{"compound": "Hf on Si's site near the interface of SiO2 on Si0.75Ge0.25(001) strained to Si", "system": "interface 1, depth 1.4 Å into a-SiO₂, 4 oxygen neighbors", "method": "DFT-HSE06", "remark": "one site in one model; shallow levels aren't counted", "equilibrium defect charge state across the full band gap of Si₀.₇₅Ge₀.₂₅ [e]": 0.00}